Calculated properties

According to B2GP-PLYP-D3(BJ)//ωB97X-D3(BJ), dissociative electron capture by gaseous BiF4 to give BiF3 + F⁻ (remark: not checked against measurements) has a thermochemical threshold energy at 0 K of -2.47 eV.